DFT results

## Sr2MnSi2O7 (space group P-42_1m, no. 113), neutral Mn-site vacancy (V_Mn), supercell of 48 atoms
r²SCAN+rVV10 results
net magnetic moment of the simulation cell (spin only): 13 μ_B
maximum local spin moment: 4.169 μ_B

## Ta5Ni8(10-11) slab (space group R-3m, no. 166), 12.2-Å-thick slab
r²SCAN+rVV10 results
surface formation energy: 3.03 J/m2

## Sc3As2S (space group P-3m1), (10-10) surface, 16.3 Å film
optPBE-vdW results
DOS within ~0.2 eV of EF: 0.606 states/eV per atom

## Hf2Nb2CN3 (space group P4/mmm, no. 123), neutral antisite Nb on the Hf sublattice (Nb_Hf) (next to 2 C and 4 N), 32 atoms per supercell, pure elements as reference
PET-OMAD-S (machine-learned potential) results
E_form: 1.26 eV

## NbNi4Al (space group F-43m, no. 216)
r²SCAN results
a-axis lattice constant: 6.637 Å
ρ_calc: 8.058 g/cc
mean distance to the closest neighbouring atom: 2.480 Å
average bond length from Nb to its 16 closest atoms: 2.782 Å

## Se2S (space group P21)
HSE06+D3(BJ) results
calculated maximum bandgap in the neighbourhood of the Fermi energy: 2.291 eV
calculated electronic gap between occupied and empty levels: 2.291 eV

## Y4RuPt3 (space group P4/mmm, no. 123), La dopant on an Y site (La_Y) (14-fold site), 1 out of 16
GGA-PBEsol results
DOS within ~0.4 eV of EF: 0.447 states/eV per atom

## PbZnSe2 (space group P6_3mc, no. 186)
HSE results
calculated band gap Eg: 1.25 eV

## Ti2WCu (space group P4/mmm, no. 123), neutral W-site vacancy (V_W), 32 atoms per supercell, pure elements as reference
BEEF-vdW results
remark: doubtful: it includes the strain energy of another functional's geometry
E_form: 1.83 eV

## Y6In2O (space group Fm-3m, no. 225), neutral In-site vacancy (V_In), supercell of 36 atoms
HSEsol results
DOS within ~0.4 eV of EF: 0.781 states/eV per atom

## AgCuF6 (space group R-3, no. 148)
HISS results
hole effective mass mh* harmonically averaged over directions: 0.997 mₑ
maximum local spin moment: 1.321 μ_B

## Rb2ReBr6 (space group Fm-3m, no. 225), neutral Re-site vacancy (V_Re), supercell of 36 atoms
r²SCAN results
remark: not the ground state
calculated electronic gap between occupied and empty levels: 0.000 eV

## Mg2Al2S2Se3 (space group P-3m1, no. 164), isolated sheet, 1L
rVV10 results
formation energy from the elements: -1.17 eV/atom

## ScPd14Zn (space group P4/mmm, no. 123), neutral antisite Zn on the Pd sublattice (Zn_Pd) (site 3 of 5), 32 atoms per supercell, pure elements as reference
r²SCAN results
E_form: -1.21 eV

## tetragonal NaAlH4(101) slab, 9.0-Å-thick slab
r²SCAN+D3(BJ)-ATM results
E_vac − E_VBM: 5.89 eV

## PdNi2P(010) slab (space group Cmcm, no. 63), 8.3-Å-thick slab
HSE results
DOS within ~0.2 eV of EF: 0.331 states/eV per atom

## Ca4Sb2N(100) slab (space group I4/mmm, no. 139), 9.5-Å-thick slab
HSE results
remark: doubtful: it includes the strain energy of another functional's geometry
surface formation energy: 0.75 J/m2

## Ti2IrO5 (space group C2/m, no. 12)
HSE results
magnetic moment per atom: 0.12 μ_B/atom

## LiSc2RuO6 (space group P2_1/c, no. 14), neutral antisite Li on the Ru sublattice (Li_Ru), supercell of 40 atoms
HSE results
remark: not the ground state
calculated maximum bandgap in the neighbourhood of the Fermi energy: 0.553 eV
calculated electronic gap between occupied and empty levels: 0.553 eV
net magnetic moment of the simulation cell (spin only): 5 μ_B
maximum local spin moment: 1.243 μ_B

## tetragonal BiOCl (space group P4/nmm, no. 129), isolated sheet, 2-layer stack
DFT-LDA results
electron effective mass: 0.26 mₑ

## ordered CuGaSe0.5Te1.5 (space group C2, no. 5), Pb dopant on a Ga site (Pb_Ga), 1 out of 8
GGA-PBEsol results
calculated electronic gap between occupied and empty levels: 0.000 eV

## SrCa8Bi6(10-11) slab (space group R-3, no. 148), 14.8-Å-thick slab
PBEsol+D3(BJ) results
electron affinity χ: 2.91 eV

## MgCuAs (space group P3m1, no. 156)
GGA-PBEsol results
formation energy from the elements: -0.29 eV/atom

## TaAu4 (space group C2/m, no. 12), Ti dopant on a Ta site (Ti_Ta), 1 out of 6
HSE results
DOS within ~0.4 eV of EF: 0.511 states/eV per atom